First-principles data

Q: What does DFT-r2SCAN give for an O atom (bonded to 2 In and 1 Ga at 1.83 to 2.14 Å) in non-crystalline In–Ga–Zn oxide with [In]:[Ga]:[Zn] = 3:2:1 (defect-free, quenched sample 6) (remark: such values missed their lab check; a learned potential made the glass)?
A: The ¹⁷O quadrupolar coupling constant C_Q is 4.82 MHz and the electric field gradient asymmetry parameter is 0.34.

Q: What does HSE06 on r2SCAN geometries give for an O atom (bonded to 1 In and 2 Ga at 1.82 to 2.21 Å) in amorphous In-Ga-Zn oxide (In:Ga:Zn = 1:2:1) (defect-free, quenched sample 6) (remark: such values missed their lab check; a learned potential made the glass)?
A: The ¹⁷O quadrupolar coupling constant C_Q is 5.34 MHz.

Q: What does HSE06 on r2SCAN geometries give for an O atom (bonded to 1 In, 1 Ga and 2 Zn; 2.84 Å from the defect) at an O vacancy (charge 0; the missing O was bonded to 3 In and 1 Zn; nearest metals In at 1.9 Å, Zn at 2.3 Å, In at 2.4 Å, In at 2.5 Å and Zn at 2.8 Å) in non-crystalline In–Ga–Zn oxide with [In]:[Ga]:[Zn] = 2:1:3 (remark: such values missed their lab check; a learned potential made the glass; it may ionize in a larger cell)?
A: The ¹⁷O quadrupolar coupling constant C_Q is -2.33 MHz.

Task: estimate the HSE06 on r2SCAN geometries result for an O atom (bonded to 2 In and 2 Ga at 1.88 to 2.38 Å) in amorphous In-Ga-O with In:Ga = 3:1 (defect-free, quenched sample 7) (remark: such values missed their lab check; a learned potential made the glass).
Answer: ¹⁷O quadrupolar coupling constant C_Q 1.80 MHz

Task: estimate the DFT-r2SCAN result for an O atom (bonded to 4 In; 4.00 Å from the defect) at interstitial H (charge -1; as a hydroxyl; nearest metals In at 2.6 Å, In at 2.7 Å, In at 2.7 Å, In at 2.9 Å and In at 3.5 Å) in In2O3 (amorphous) (remark: such values missed their lab check; a learned potential made the glass; it may ionize in a larger cell; metals trap two of the electrons, and in HSE06 such forms are almost never as stable as charge +1; includes a lasting rearrangement of the glass; the sign means little, as η is near 1).
Answer: ¹⁷O quadrupolar coupling constant C_Q -2.84 MHz and electric field gradient asymmetry parameter 0.96

Task: estimate the DFT-r2SCAN result for an O atom (bonded to 2 Ga and 2 Zn; 2.56 Å from the defect) at interstitial H (charge -1; as a hydroxyl; nearest metals Ga at 2.3 Å, Ga at 2.4 Å, Ga at 2.6 Å, Ga at 2.7 Å and Ga at 2.8 Å) in non-crystalline In–Ga–Zn oxide with [In]:[Ga]:[Zn] = 1:4:1 (remark: such values missed their lab check; a learned potential made the glass; metals trap two of the electrons, and in HSE06 such forms are almost never as stable as charge +1; includes a lasting rearrangement of the glass).
Answer: ¹⁷O quadrupolar coupling constant C_Q -5.06 MHz and electric field gradient asymmetry parameter 0.48

Q: What does HSE06 on r2SCAN geometries give for an O atom (bonded to 3 In and 1 Zn; 3.08 Å from the defect) at an O vacancy holding two H (charge 0; as two H on metals; the missing O was bonded to 3 In and 1 Zn; nearest metals In at 1.7 Å, Zn at 2.3 Å, In at 2.4 Å, In at 2.7 Å and In at 3.6 Å) in amorphous In-Zn-O with In:Zn = 1:3 (remark: such values missed their lab check; a learned potential made the glass)?
A: The ¹⁷O quadrupolar coupling constant C_Q is -1.95 MHz.

Q: What does DFT-r2SCAN give for an O atom (bonded to 1 In and 2 Ga; 2.86 Å from the defect) at interstitial H (charge -1; as a hydroxyl; nearest metals Ga at 2.4 Å, Ga at 2.5 Å, In at 2.6 Å, Ga at 2.8 Å and In at 3.2 Å) in amorphous In-Ga-Zn oxide (In:Ga:Zn = 2:3:1) (remark: such values missed their lab check; a learned potential made the glass; the structure isn't a minimum in HSE06; metals trap two of the electrons, and in HSE06 such forms are almost never as stable as charge +1)?
A: The ¹⁷O quadrupolar coupling constant C_Q is 4.17 MHz and the electric field gradient asymmetry parameter is 0.58.

Q: What does DFT-r2SCAN give for an O atom (bonded to 4 Zn; 2.88 Å from the defect) at an O vacancy holding one H (charge -1; as H on metal; the missing O was bonded to 5 Zn; nearest metals Zn at 2.0 Å, Zn at 2.0 Å, Zn at 2.2 Å, Zn at 2.4 Å and Zn at 2.5 Å) in amorphous Ga-Zn-O with Ga:Zn = 1:5 (remark: such values missed their lab check; a learned potential made the glass; it may ionize in a larger cell; metals trap two of the electrons, and in HSE06 such forms are almost never as stable as charge +1)?
A: The ¹⁷O quadrupolar coupling constant C_Q is -2.64 MHz and the electric field gradient asymmetry parameter is 0.25.

Q: What does DFT-r2SCAN give for an O atom (bonded to 4 In; 3.55 Å from the defect) at an O vacancy holding one H (charge -1; as H on metal; the missing O was bonded to 2 In and 1 Ga; nearest metals In at 2.0 Å, Ga at 2.2 Å, In at 2.3 Å, In at 3.4 Å and Ga at 3.6 Å) in amorphous In-Ga-Zn oxide (In:Ga:Zn = 3:1:1) (remark: such values missed their lab check; a learned potential made the glass; metals trap two of the electrons, and in HSE06 such forms are almost never as stable as charge +1)?
A: The ¹⁷O quadrupolar coupling constant C_Q is 2.96 MHz and the electric field gradient asymmetry parameter is 0.46.

Q: What does DFT-r2SCAN give for an O atom (bonded to 2 In and 2 Ga; 3.30 Å from the defect) at interstitial H (charge +1; as a hydroxyl; nearest metals Ga at 2.3 Å, Ga at 2.5 Å, In at 2.7 Å, In at 2.8 Å and Ga at 3.3 Å) in amorphous In-Ga-O with In:Ga = 1:1 (remark: such values missed their lab check; a learned potential made the glass; includes a lasting rearrangement of the glass)?
A: The ¹⁷O quadrupolar coupling constant C_Q is 2.82 MHz and the electric field gradient asymmetry parameter is 0.70.

Task: estimate the LAK on r2SCAN geometries result for an O atom (bonded to 2 Ga and 2 Zn; to 1 Ga and 2 Zn without the defect; 3.17 Å from the defect) at an O vacancy (charge 0; the missing O was bonded to 1 Ga and 3 Zn; nearest metals Ga at 1.4 Å, Zn at 2.0 Å, Zn at 2.4 Å, Zn at 2.5 Å and Ga at 3.4 Å) in amorphous Ga-Zn oxide (Ga:Zn = 1:2) (remark: such values missed their lab check; a learned potential made the glass; includes a lasting rearrangement of the glass).
Answer: ¹⁷O quadrupolar coupling constant C_Q 3.18 MHz

Q: What does DFT-r2SCAN give for an O atom (neighbours In at 2.09 Å (which has 4 O), In at 2.11 Å (6 O), In at 2.14 Å (5 O); 2.74 Å from the defect) at interstitial H (charge -1; as H on metal; nearest metals In at 1.7 Å, In at 2.0 Å, In at 3.1 Å, In at 3.5 Å and Ga at 3.7 Å) in non-crystalline In–Ga–Zn oxide with [In]:[Ga]:[Zn] = 10:1:1 (remark: such values missed their lab check; a learned potential made the glass; usually not the lowest form at this charge)?
A: The ¹⁷O quadrupolar coupling constant C_Q is 3.68 MHz and the electric field gradient asymmetry parameter is 0.49.

Task: estimate the DFT-r2SCAN result for an O atom (bonded to 4 In at 2.16 to 2.29 Å) in amorphous In-Zn-O with In:Zn = 5:1 (defect-free, quenched sample 4) (remark: such values missed their lab check; a learned potential made the glass).
Answer: ¹⁷O quadrupolar coupling constant C_Q 2.35 MHz and electric field gradient asymmetry parameter 0.50

Q: What does LAK on r2SCAN geometries give for an O atom (bonded to 2 In and 2 Zn; 2.83 Å from the defect) at an O vacancy holding two H (charge 0; as two H on metals; the missing O was bonded to 4 In; nearest metals In at 2.1 Å, In at 2.3 Å, In at 2.4 Å, In at 2.8 Å and Zn at 3.7 Å) in amorphous In-Zn oxide (In:Zn = 2:1) (remark: such values missed their lab check; a learned potential made the glass)?
A: The ¹⁷O quadrupolar coupling constant C_Q is 3.85 MHz.

Task: estimate the HSE06 on r2SCAN geometries result for an O atom (bonded to 2 Ga and 1 Zn; 3.32 Å from the defect) at an O vacancy (charge 0; the missing O was bonded to 2 Ga and 1 Zn; nearest metals Zn at 1.3 Å, Ga at 1.6 Å, Ga at 2.8 Å, Ga at 3.2 Å and Ga at 3.5 Å) in amorphous Ga-Zn-O with Ga:Zn = 2:1 (remark: such values missed their lab check; a learned potential made the glass; includes a lasting rearrangement of the glass).
Answer: ¹⁷O quadrupolar coupling constant C_Q 3.34 MHz

Task: estimate the LAK on r2SCAN geometries result for an O atom (bonded to 2 Ga and 1 Zn; 3.07 Å from the defect) at an O vacancy holding one H (charge +1; as H on metal; the missing O was bonded to 2 Ga and 1 Zn; nearest metals Ga at 1.8 Å, Ga at 2.7 Å, Zn at 3.0 Å, Zn at 3.5 Å and Ga at 3.6 Å) in amorphous Ga-Zn-O with Ga:Zn = 1:1 (remark: such values missed their lab check; a learned potential made the glass).
Answer: ¹⁷O quadrupolar coupling constant C_Q 5.09 MHz

Task: estimate the DFT-r2SCAN result for an O atom (bonded to 2 Ga and 1 Zn at 1.84 to 2.01 Å) in amorphous In-Ga-Zn oxide (In:Ga:Zn = 1:3:6) (defect-free, quenched sample 5) (remark: such values missed their lab check; a learned potential made the glass).
Answer: ¹⁷O quadrupolar coupling constant C_Q 5.43 MHz and electric field gradient asymmetry parameter 0.76

Q: What does DFT-r2SCAN give for an O atom (bonded to 2 Ga and 1 Zn; 3.08 Å from the defect) at interstitial H (charge +1; as a hydroxyl; nearest metals Zn at 2.4 Å, In at 2.5 Å, Zn at 2.6 Å, Ga at 2.8 Å and Zn at 3.5 Å) in non-crystalline In–Ga–Zn oxide with [In]:[Ga]:[Zn] = 1:3:2 (remark: such values missed their lab check; a learned potential made the glass)?
A: The ¹⁷O quadrupolar coupling constant C_Q is -3.02 MHz and the electric field gradient asymmetry parameter is 0.76.

Task: estimate the HSE06 on r2SCAN geometries result for an O atom (bonded to 1 In and 2 Ga at 1.87 to 2.12 Å) in amorphous In-Ga-O with In:Ga = 1:5 (defect-free, quenched sample 6) (remark: such values missed their lab check; a learned potential made the glass).
Answer: ¹⁷O quadrupolar coupling constant C_Q 5.67 MHz

Q: What does HSE06 on r2SCAN geometries give for an O atom (bonded to 3 In and 1 Ga at 1.89 to 2.33 Å) in amorphous In-Ga-O with In:Ga = 2:1 (defect-free, quenched sample 4) (remark: such values missed their lab check; a learned potential made the glass)?
A: The ¹⁷O quadrupolar coupling constant C_Q is 3.22 MHz.

Task: estimate the LAK on r2SCAN geometries result for an O atom (bonded to 1 In, 1 Ga and 1 Zn; to 2 In and 1 Ga without the defect; 1.65 Å from the defect) at an O vacancy (charge +2; the missing O was bonded to 2 In and 2 Zn; nearest metals Zn at 2.1 Å, In at 2.2 Å, In at 2.3 Å, Zn at 2.5 Å and Ga at 2.7 Å) in amorphous InGaZnO4 (cooled at 3 K/ps) (remark: such values missed their lab check; a learned potential made the glass; includes a lasting rearrangement of the glass).
Answer: ¹⁷O quadrupolar coupling constant C_Q 5.37 MHz

Q: What does HSE06 on r2SCAN geometries give for an O atom (bonded to 3 Ga; 4.00 Å from the defect) (the lower in coupling of 2 such) at interstitial H (charge -1; as a hydroxyl; nearest metals Ga at 2.4 Å, Ga at 2.6 Å, Ga at 3.0 Å, Ga at 3.4 Å and Ga at 3.4 Å) in Ga2O3 (amorphous) (remark: such values missed their lab check; a learned potential made the glass; metals trap two of the electrons; includes a lasting rearrangement of the glass)?
A: The ¹⁷O quadrupolar coupling constant C_Q is 6.15 MHz.

Task: estimate the DFT-r2SCAN result for an O atom (bonded to 2 In and 2 Zn; 3.64 Å from the defect) at interstitial H (charge +1; as a hydroxyl; nearest metals In at 2.5 Å, In at 2.5 Å, In at 2.6 Å, In at 2.7 Å and In at 3.5 Å) in amorphous In-Zn-O with In:Zn = 1:2 (remark: such values missed their lab check; a learned potential made the glass; includes a lasting rearrangement of the glass).
Answer: ¹⁷O quadrupolar coupling constant C_Q 1.88 MHz and electric field gradient asymmetry parameter 0.55

Q: What does DFT-r2SCAN give for an O atom (bonded to 2 In and 2 Ga at 1.96 to 2.16 Å) in amorphous In-Ga oxide (In:Ga = 1:2) (defect-free, quenched sample 8) (remark: such values missed their lab check; a learned potential made the glass; the sign means little, as η is near 1)?
A: The ¹⁷O quadrupolar coupling constant C_Q is -1.57 MHz and the electric field gradient asymmetry parameter is 0.98.

Task: estimate the HSE06 on r2SCAN geometries result for an O atom (bonded to 2 In and 2 Zn; 2.72 Å from the defect) at an O vacancy (charge +2; the missing O was bonded to 1 In and 2 Zn; nearest metals Zn at 1.9 Å, Zn at 2.2 Å, Zn at 2.6 Å, In at 3.0 Å and In at 3.4 Å) in non-crystalline In–Ga–Zn oxide with [In]:[Ga]:[Zn] = 1:1:4 (remark: such values missed their lab check; a learned potential made the glass).
Answer: ¹⁷O quadrupolar coupling constant C_Q 3.06 MHz

Q: What does LAK on r2SCAN geometries give for an O atom (bonded to 3 Ga; 3.18 Å from the defect) at an O vacancy (charge 0; the missing O was bonded to 3 Ga; nearest metals Ga at 1.6 Å, Ga at 1.7 Å, Ga at 2.1 Å, Zn at 2.8 Å and Ga at 3.0 Å) in amorphous Ga-Zn-O with Ga:Zn = 5:1 (remark: such values missed their lab check; a learned potential made the glass)?
A: The ¹⁷O quadrupolar coupling constant C_Q is 3.39 MHz.

Q: What does DFT-r2SCAN give for an O atom (bonded to 3 In and 1 Ga; 3.34 Å from the defect) at an O vacancy holding one H (charge -1; as H on metal; the missing O was bonded to 2 In and 2 Zn; nearest metals In at 1.7 Å, In at 2.0 Å, Zn at 2.3 Å, Zn at 2.9 Å and Ga at 3.6 Å) in non-crystalline In–Ga–Zn oxide with [In]:[Ga]:[Zn] = 5:1:3 (remark: such values missed their lab check; a learned potential made the glass; it may ionize in a larger cell; metals trap two of the electrons, and in HSE06 such forms are almost never as stable as charge +1)?
A: The ¹⁷O quadrupolar coupling constant C_Q is -2.68 MHz and the electric field gradient asymmetry parameter is 0.10.

Q: What does DFT-r2SCAN give for an O atom (bonded to 2 In, 1 Ga and 1 Zn; 3.47 Å from the defect) at an O vacancy (charge 0; the missing O was bonded to 2 In and 1 Ga; nearest metals In at 1.6 Å, Ga at 1.7 Å, In at 2.4 Å, Zn at 3.3 Å and In at 3.6 Å) in non-crystalline In–Ga–Zn oxide with [In]:[Ga]:[Zn] = 5:1:6 (remark: such values missed their lab check; a learned potential made the glass; it may ionize in a larger cell)?
A: The ¹⁷O quadrupolar coupling constant C_Q is 1.83 MHz and the electric field gradient asymmetry parameter is 0.89.